First-principles data

Formula & System & Functional & Remark & Mean Z* of Eu [e] & Mean Z* of Hf [e] & Mean Z* of Zr [e] & Mean Z* of O [e] \\
\hline
polar orthorhombic (Pca21) Hf0.5Zr0.5O2 with Eu on 18.8% of the cation sites and compensating vacancies on 4.69% of the O sites & stress-free, one quasi-random Hf13Zr13Eu6O61 cell & r2SCAN+rVV10 & the polar phase is strongly distorted; a more distorted form of the stress-free polar phase is lower & 4.04 & 5.15 & 5.24 & -2.61 \\